Calculated properties

At the r²SCAN+rVV10 level, Lu2Y6N7 (space group Fm-3m) shows a volume of 15.2 Å³/atom.
According to GGA-PBE, the CsTi3S6(0001) surface (space group P-31m) has a work function of 1.90 eV.
At the r²SCAN level, Pd6B (space group C2/c) shows a density of 10.99 g/cm³, an energy above competing phases of -7 meV/atom, a cohesive energy of 4.60 eV/atom and a states at Fermi level of 0.55 per eV per atom.
At the VASP (PBE) level, a 10 µm thick 4H-C layer doped at 5 × 10¹⁶ cm⁻³ shows a breakdown voltage of 653 V, a peak field at breakdown of 4.50 MV/cm and a holes' ionisation threshold of 6.53 eV.